Simulation summary

* yttrium selenide (Y<sub>2</sub>Se<sub>3</sub>) (space group Fddd), (001) slab, 6.0 Å film: r2SCAN meta-GGA electron affinity 3.07 eV
* HfNi2Si2 (space group I4/mmm), Pb substituting for Ni, 25% Pb: mBEEF density of states within about 0.4 eV of the Fermi level 0.342 states/eV per atom
* silver phosphide (Ag<sub>8</sub>P) (space group I4/mmm), neutral silver vacancy (next to 11 Ag and 1 P), 27-atom cell: r2SCAN meta-GGA density of states within about 0.4 eV of the Fermi level 0.286 states/eV per atom
* BaPdSn (space group P213), (001) surface, 10.6 Å film: DFT (PBEsol) mean distance to the nearest neighbour 2.747 Å, distance between the film's outermost nuclei 8.959 Å, shortest distance between two atoms 2.581 Å
* manganese nitride (Mn<sub>3</sub>N<sub>2</sub>) (space group R-3c): DFT (PBEsol) magnetic moment 0.71 μB per atom
* Ba2CaIn2Sb4 (space group C2/m), (010) surface, 7.7 Å film: HSE06 hybrid DFT work function 3.59 eV
* Ba<sub>2</sub>Ag<sub>2</sub>Cu<sub>2</sub>Se<sub>3</sub>S (space group Cm): r2SCAN meta-GGA (remark: doubtful: the cell and its end members may not have kept one structure) energy of mixing from BaAgCuSe2 and BaAgCuS2 in the Cmme structure -0.606 meV/atom
* intermetallic SrPtCu<sub>4</sub> (space group P-6m2), palladium substitutional on copper (6-fold site), 1 in 24: DFT (PBEsol) substitution energy -0.50 eV